Simulation summary

When metatelluric acid (H2TeO4) [P21/c] is calculated with HSE06, the computed band gap is 3.70 eV. When Ti2V3Ru2Cd3 [P4/mmm] is calculated with r2SCAN, the computed band gap is 0.00 eV.